When the reaction MoOBr4* → MoOBr3* + Br* on Si-terminated tetragonal MoSi2(112) is calculated with rev-vdW-DF2 (remark: this method missed its lab check; the surface itself rearranges; further bonds break past the saddle), the E_a from the adsorbed reactant is 0.10 eV. When the elementary step *SiCl3OC(CH3)(CHC(CH3)(O)) → *acac + *SiCl3 over CoSi2(111) (Si-terminated) (acac: acetylacetonate) is calculated with optB88-vdW//rev-vdW-DF2 (remark: the same calculation in rev-vdW-DF2 missed its lab check; a lower, chelated state may have been missed; DFT didn't follow the whole path), the E_a from the adsorbed reactant is 1.37 eV. When the elementary step cyclo[CCH2CH2CH(O)CHCH2CH2CH]* → cyclo[CCH(O)CH2CH2CCHCH2CH2]* + H* on the Rh(111) surface is calculated with RPBE//rev-vdW-DF2, the E_a from the adsorbed reactant is 0.26 eV. When the reaction SiHF3* → SiHF2* + F* on Ru(0001) is calculated with RPBE//rev-vdW-DF2 (remark: the path may rise further; it probably has a faster way to split; only an estimate, as no saddle converged; the reactant is unbound in this method, so this means little), the E_a from the adsorbed reactant is 1.17 eV. We ran RPBE//rev-vdW-DF2 on the decomposition of surface-bound SiN(CH3)2 to surface-bound N(CH3)2 and silicon adatom on Mo(321) and found that its E_a from the adsorbed reactant is 0.42 eV. When C atom detachment from a C6* chain to give CCCCC* + C* on Ir(111) (chain-C6: a chain of bare carbon atoms) is calculated with optB88-vdW//rev-vdW-DF2 (remark: the same calculation in rev-vdW-DF2 missed its lab check), the E_a from the adsorbed reactant is 1.51 eV. We ran r2SCAN+rVV10//rev-vdW-DF2 on the reaction Pt(CH2CHCH2)* → Pt* + CH2CHCH2* on Si-terminated PtSi(011) (axes b < a < c) (remark: the same calculation in rev-vdW-DF2 missed its lab check) and found that its E_a from the adsorbed reactant is 0.51 eV. We ran optB88-vdW//rev-vdW-DF2 on SiCl2CH3* dissociation to CH3* + SiCl2* on TaSi2(10-12)-Si (remark: the same calculation in rev-vdW-DF2 missed its lab check) and found that its E_a from the adsorbed reactant is 0.88 eV. We ran r2SCAN+rVV10//rev-vdW-DF2 on dissociation of adsorbed RuO2 into RuO* and O* on Al-terminated RuAl(100) (remark: the same calculation in rev-vdW-DF2 missed its lab check; an earlier saddle may be higher; only an estimate, as no saddle converged) and found that its E_a from the adsorbed reactant is 0.90 eV and its saddle-point energy with respect to the gaseous reactant is -5.90 eV. We ran r2SCAN+rVV10//rev-vdW-DF2 on the reaction CH3CH2CH3* → CH3CH2CH2* + H* on Al-terminated Al3Ta(110) (remark: the same calculation in rev-vdW-DF2 missed its lab check) and found that its E_a from the adsorbed reactant is 1.70 eV and its saddle-point energy with respect to the gaseous reactant is 1.41 eV. We ran rev-vdW-DF2 on CH3CHCH(ads) → CH3CCH(ads) + H(ads) on Si-terminated RhSi(011) (MnP type, axes b < a < c) (remark: this method missed its lab check) and found that its E_a from the adsorbed reactant is 1.03 eV. When the reaction CCN* → CN* + C* on the Si-terminated tetragonal WSi2(112) surface is calculated with optB88-vdW//rev-vdW-DF2 (remark: the same calculation in rev-vdW-DF2 missed its lab check), the E_a from the adsorbed reactant is 1.60 eV. When CH3O(a) → CH3(a) + O(a) on NiSi(111)-Ni/Si is calculated with RPBE//rev-vdW-DF2, the E_a from the adsorbed reactant is 1.65 eV. When dissociation of adsorbed CH2CHCH2 into CH2CHCH* and H* on Si-terminated NiSi2(111) is calculated with optB88-vdW//rev-vdW-DF2 (remark: the same calculation in rev-vdW-DF2 missed its lab check), the E_a from the adsorbed reactant is 1.61 eV. We ran RPBE//rev-vdW-DF2 on RuCl2* dissociation to RuCl* + Cl* over the Ru/Si-terminated CsCl-type RuSi(110) slab and found that its E_a from the adsorbed reactant is 0.87 eV. When bond scission in SiCl2CH3* yielding SiClCH3* + Cl* on Si-terminated TiSi(210) (axes chosen so that b < c < a) is calculated with optB88-vdW//rev-vdW-DF2 (remark: the same calculation in rev-vdW-DF2 missed its lab check), the E_a from the adsorbed reactant is 0.11 eV. When the reaction Al(CH3)(Cp)* → Al(CH3)* + (Cp)* on Al/Rh-terminated RhAl(110) is calculated with optB88-vdW//rev-vdW-DF2 (remark: the same calculation in rev-vdW-DF2 missed its lab check), the E_a from the adsorbed reactant is 0.21 eV. When SiCl2CH3* → CH3* + SiCl2* on Si-terminated C54-TiSi2(111) is calculated with optB88-vdW//rev-vdW-DF2 (remark: the same calculation in rev-vdW-DF2 missed its lab check), the E_a from the adsorbed reactant is 0.92 eV. When the decomposition of surface-bound CH3C(C)CH3 to surface-bound CH3C(C)CH2 and hydrogen adatom on Ni(111) is calculated with RPBE//rev-vdW-DF2, the E_a from the adsorbed reactant is 1.05 eV. We ran r2SCAN+rVV10//rev-vdW-DF2 on the reaction Al(C2H5)F* → AlF* + C2H5* on Al/Co-terminated CoAl(110) (remark: the same calculation in rev-vdW-DF2 missed its lab check; the slab's lower magnetic state isn't used) and found that its E_a from the adsorbed reactant is 0.10 eV. When the reaction CH2NH2* → CHNH2* + H* on Co/Si-terminated CoSi(100) is calculated with r2SCAN+rVV10//rev-vdW-DF2 (remark: the same calculation in rev-vdW-DF2 missed its lab check; the barrier may be too low, as DFT didn't follow the whole path; the slab's lower magnetic state isn't used), the E_a from the adsorbed reactant is 1.06 eV. We ran RPBE//rev-vdW-DF2 on the reaction Ti(CH3NCH2)(N(CH3)2)3* → Ti(N(CH3)2)3* + CH3NCH2* on Al-terminated Al3Ti(110) (remark: the barrier may be too low, as DFT didn't follow the whole path) and found that its E_a from the adsorbed reactant is 0.83 eV. We ran RPBE//rev-vdW-DF2 on on Cu(111), the step Cu(CH3C(O)CHC(CH2)O)(a) → Cu(a) + CH3C(O)CHC(CH2)O(a) and found that its E_a from the adsorbed reactant is 0.69 eV. We ran RPBE//rev-vdW-DF2 on the decomposition of surface-bound CH3NH to surface-bound CH3N and hydrogen adatom on W(110) and found that its E_a from the adsorbed reactant is 0.45 eV.